DFT results

Crystal, Symmetry, Functional, Shear modulus G [GPa], Modulus of elasticity in tension [GPa], observed
LiMo2O6, R3, r2SCAN+rVV10, 90, 213, -
Na2Cd3SnO6, Fddd, DFT-r2SCAN, 56, 144, -
GaSiSe, No. 166, r2SCAN+D4, 24, 59, -
TiNi7BeGa3, No. 10, DFT-r2SCAN, 51, 139, -
NaLiAg6Ni2Pd2O12, R3, r2SCAN+U, 38, 104, -
Y2SnO2S2, R-3m, DFT-r2SCAN, 53, 136, -
As2Se5, Cc, r2SCAN+rVV10, 6, 15, -
Mg4NiO5, No. 166, r2SCAN+U, 129, 310, -
Re4Os2Ir, No. 11, DFT-r2SCAN, 243, 609, -
Ta4O, No. 139, DFT-PBEsol, 92, 244, -
C15 ZrMo2, No. 227, DFT-r2SCAN, 60, 165, "shear modulus = 66.1 GPa (C15 Laves, polycrystal, corrected for porosity, sample contains 5% Mo, pulse-echo ultrasound)"
Mo2O3, P6322, r2SCAN+U, 80, 209, -